Computed values

amorphous HfO2 with 6.7 OH per nm², carrying the product of O-H* + RuCp2 → O-Ru(C5H5)* + CpH, H2 adsorbed, 1.19 nm² cell
functional: r2SCAN+rVV10
remark: not checked against measurements; one patch of a glass that a learned potential made; the reference surface relaxed to a lower form
adsorption energy for molecular (undissociated) adsorption, negative if favorable: -0.28 eV

V_O centre in the near-interface region of the SiO2/4H-SiC(1-100) system, 2.6 Å into the amorphous SiO2 from interface 2, at a site bonded to 2 Si
functional: HSE06 hybrid DFT
remark: one site in one model; one charge is only metastable; this method missed its lab check; includes rebonding
Franck–Condon level for +1 → 0 above the valence band top of 4H-SiC: 1.66 eV
E_relax after vertical transition (+1 → 0): 1.87 eV
mass-weighted displacement ΔQ between charge states +1 and 0: 3.2 amu^½ Å

gas-phase dissociative electron attachment e⁻ + Te(tBu)2 → Te(tBu) + tBu⁻
functional: CCSD(T)//ωB97X-D3(BJ)
remark: not checked against measurements
thermochemical threshold at 0 K: 2.01 eV

gallium phosphide, silicon dopant on a phosphorus site
functional: HSE06 hybrid DFT
remark: this charge state isn't settled
minimum Si–Ga interatomic distance in charge state +1: 2.34 Å
silicon displacement from the lattice site in the +1 charge state: 0.05 Å

bare C54-TiSi2(001), surface Ti atom (bonded to 8 Si, and to Cl of the adsorbate; level with the adsorbate-free surface's top heavy atom) beside intact adsorbed HCl, coverage 0.64 per nm²
functional: r2SCAN+rVV10
remark: the thin slab distorts; the surface is metastable, as it has a lower form; at best metastable, as a reacted form is lower
Ti-Si bond length (min): 2.55 Å
longest Ti-Si bond distance: 2.89 Å
interatomic distance of the Ti-Cl bond (substrate to adsorbate): 2.65 Å

InGaZnO4 in a low-density amorphous state at 4.75 g/cm³, O atom (bonded to 2 Ga and 2 Zn; to 1 Ga and 2 Zn without the defect; 2.94 Å from the defect) at an O vacancy holding two H (charge 0; as two H on metals; the missing O was bonded to 2 In and 1 Ga; nearest metals Ga at 1.7 Å, In at 2.0 Å, In at 2.4 Å, Ga at 3.3 Å and Zn at 3.8 Å)
functional: LAK on r2SCAN geometries
remark: such values missed their lab check; a learned potential made the glass; the sign means little, as η is near 1
¹⁷O QCC (C_Q): -2.83 MHz

a-Al2O3 with an OH site density of 7.2 sites/nm², reaction Mo(CO)6 → Mo(CO)5* + CO at a full inhibitor layer of (dimethylamino)dimethyl(octyl)silane (bound by SiMe2(nOct)(NMe2) + H* → SiC10H23* + C2H7N; 2.7 per nm²), less one molecule per cell,, 1.11 nm² cell
functional: r2SCAN+rVV10
remark: not checked against measurements; one patch of a glass that a learned potential made; the slab has a lower form
reaction energy with the products still adsorbed, referenced to the separated reactants: 0.45 eV

methylated amorphous SiO2 (a model of SiOCH), with 2.8 Si-CH3 and 1.4 OH per nm², reaction O-H* + Ru(chd)(CO)3 → O-Ru(CO)3(chd·H)* (Ru(chd)(CO)3 = tricarbonyl(1,3-cyclohexadiene)ruthenium) at a full inhibitor layer of (dimethylamino)trimethylsilane (bound by SiMe3(NMe2) + H* → SiC3H9* + C2H7N; 0.7 per nm²), 1.45 nm² cell, gas at 10 Pa
functional: transition-state theory on r2SCAN+rVV10
remark: not checked against measurements; from a constrained structure, not a true saddle; one patch of a glass that a learned potential made; the final products' energy is unknown; the slab may have a lower form; with estimated vibrations
log10(r_net / s⁻¹) per site at 150 °C, competing reactions neglected: -43.3
log10(r_net / s⁻¹) per site at 250 °C, competing reactions neglected: -35.5
log10(r_net / s⁻¹) per site at 350 °C, competing reactions neglected: -30.2

cyclo[CCHCHCHCHCH] on Si-terminated tetragonal MoSi2(112)
functional: RPBE//rev-vdW-DF2
remark: the same calculation in rev-vdW-DF2 missed its lab check
ΔEf [CH4(g)/H2(g) reference]: 6.87 eV

wurtzite ZnO containing 50 at.% cadmium relative to total cations, stress-free, one quasi-random Zn24Cd24O48 cell, single domain
functional: r2SCAN+rVV10
remark: the gap is narrow, which makes responses unsure
clamped-ion term e33^(0): -0.64 C/m²
e33 (internal-strain contribution): 2.27 C/m²
clamped-ion elastic modulus C33: 252 GPa

ZrO2 (polar orthorhombic Pca2₁) doped with Be on 3.12% of the cation sublattice and charge-balanced by vacancies on 1.56% of O sites, (111) film at +2% biaxial strain, one quasi-random Zr31BeO63 cell
functional: DFT-LDA
remark: not checked against measurements
unit-cell edge length a: 5.251 Å
unit-cell parameter b: 5.075 Å
lattice parameter c: 5.047 Å

ligand redistribution MoO2Cl2(g) + BH3(g) → MoH(O)2Cl(g) + BH2Cl(g)
functional: ωB97X-D3(BJ)
r_Mo–H (new bond in product 1): 1.70 Å
MBO(Mo–H) for the new bond in the first product: 0.93
Hirshfeld partial charge on the Mo atom of the first product: 0.86 e

interstitial O near the interface of amorphous Al2O3 on amorphous InGaZnO4, 5.3 Å into the amorphous InGaZnO4 from interface 2, bonded to 1 Ga + 1 O + 1 Zn at charge +2, bonded to 1 Ga + 2 In at charge -2
functional: HISS
remark: one site in one model; the same calculation in HSE06 missed its lab check
effective correlation energy U for defect charge q = 0: 0.95 eV

gas-phase ion-pair formation e⁻ + Ir(EtCp) → Ir⁻ + EtCp⁺ + e⁻
functional: r2SCAN-D4//ωB97X-D3(BJ)
remark: not checked against measurements; a ground state's spin is unsure
thermochemical threshold at 0 K: 9.24 eV

gallium nitride, nitrogen–gallium divacancy (v(N)–v(Ga)), charge +3, spin 3/2, about Cs symmetry
functional: PBEsol on HSE06 geometries
remark: a state with opposed spins is lower; the ground state is unsure
integrated spin density summed over all Ga sites: 0.02 electrons
integrated spin density summed over all N sites: 2.98 electrons

As in place of one Si atom in the top plane of the Si-terminated MnP-type RhSi(011) surface, axes b < a < c
functional: rev-vdW-DF2
perpendicular height of arsenic measured from the outermost atoms of the clean surface: 0.44 Å
shift of As from its lattice site: 0.44 Å
nearest-neighbor As–Rh distance: 2.54 Å
nearest-neighbor As–Si distance: 2.68 Å
Bader effective charge of As: 0.04 e
maximum atomic displacement d_max in the host: 0.09 Å